DFT results

1. ferroelectric lithium tantalate: PBEsol (remark: doubtful) electron effective mass m* 0.94 m_0
2. orthorhombic Cd2Pb3S3Se2 (space group Imm2), constrained to the Cd2Hg3S3Se2 lattice: r2SCAN electron effective mass m* 0.52 m_0
3. trigonal Cd3ZnSeTe3 (space group P3m1): LDA (remark: doubtful: the gap is so narrow that the bands may be inverted) electron effective mass m* 0.05 m_0
4. R-niobium pentoxide: r2SCAN electron effective mass m* 0.65 m_0 [lab value: Nb2O5 (α): electron mass 4 m_e (oxygen-deficient, n-type, Seebeck effect)]
5. litharge (lead(II) oxide), shear strain of +4.5% between the [100] and [001] directions: HSE06 electron effective mass m* 0.33 m_0
6. monoclinic MgTiP2O8 (space group C2/m): PBEsol electron effective mass m* 2.39 m_0
7. monoclinic Ag2AlGaTe4 (space group Pc): r2SCAN electron effective mass m* 0.11 m_0
8. hexagonal boron nitride (BN) (space group P-6m2), +3% strain along the [1-100] axis, no transverse cell relaxation: rev-vdW-DF2 (remark: doubtful) electron effective mass m* 0.77 m_0
9. triclinic C20H16Br2 (space group P-1), biaxially strained by +0.8% in the (001) plane: r2SCAN+D3(BJ) (remark: doubtful) electron effective mass m* 1.56 m_0
10. K2PtBr6 (space group P4/mnc), +1.5% biaxial strain in the (001) plane: PBEsol (remark: doubtful) electron effective mass m* 0.61 m_0
11. monoclinic C4H5ClN2O4 (space group P21/c), at a pressure of 1.5 GPa: rVV10 (remark: doubtful: the result may have an error that comes from the set-up or the analysis) electron effective mass m* 4.02 m_0
12. La2CdZnP2O2 (space group P-4m2): PBEsol electron effective mass m* 0.27 m_0
13. triclinic Cs2Ag2ZrSe4 (space group P1): PBEsol electron effective mass m* 1.20 m_0
14. monoclinic C8H20AuF6N4P (space group C2/m), at a pressure of 4 GPa: r2SCAN+D3(BJ) (remark: doubtful) electron effective mass m* 1.56 m_0
15. trigonal BiAs5Se6Te3 (space group P3m1): TM electron effective mass m* 0.11 m_0
16. trigonal SrNiTeO6 (space group P312): PBEsol electron effective mass m* 1.98 m_0
17. tetragonal BaPbCl4 (space group P4/mmm): r2SCAN electron effective mass m* 0.46 m_0
18. SrMgTi2N4 (space group P4mm): WC (remark: doubtful) electron effective mass m* 0.23 m_0
19. orthorhombic Hf3TiO8 (space group Cmmm), constrained to the Hf3ZrO8 lattice: PBEsol electron effective mass m* 1.41 m_0
20. triclinic C5H10N10O2 (space group P-1): r2SCAN+D3(BJ) (remark: doubtful) electron effective mass m* 6.16 m_0
21. cubic NaYCo4O8 (space group F-43m): r2SCAN electron effective mass m* 1.03 m_0
22. rhombohedral Cd5S4Se (space group R3m): LAK electron effective mass m* 0.17 m_0
23. tetragonal Ga2Se2Te (space group I41md), biaxially strained by -0.75% in the (001) plane: LDA electron effective mass m* 0.32 m_0
24. SnMgSSe, isolated sheet: vdW-DF-cx electron effective mass m* 0.21 m_0
25. monoclinic K2Li2HfS4 (space group C2/m), shear strain of +2.25% between the [010] and [001] directions: HSE06 (remark: doubtful) electron effective mass m* 0.53 m_0
26. rhombohedral C4F6 (space group R-3m): LDA (remark: doubtful) electron effective mass m* 4.66 m_0
27. orthorhombic scandium niobate (ScNbO4) (space group Cmmm): HSE06 electron effective mass m* 0.85 m_0
28. SrAg2GeS4 (space group Pmn21): PBEsol electron effective mass m* 0.20 m_0
29. ZnS (space group P63mc), at 10 GPa: r2SCAN electron effective mass m* 0.21 m_0 [lab value: ZnS (phase not stated) at ambient pressure: electron mass 0.28 m_e (at Γ)]
30. monoclinic C16H10HgN4S4 (space group C2), biaxially strained by -1.6% in the (001) plane: rVV10 (remark: doubtful) electron effective mass m* 0.56 m_0
31. hexagonal KSrGeO3F (space group P-6m2): LAK electron effective mass m* 0.52 m_0
32. MgHg4S4Se (space group Imm2): r2SCAN (remark: doubtful: the gap is so narrow that the bands may be inverted) electron effective mass m* 0.04 m_0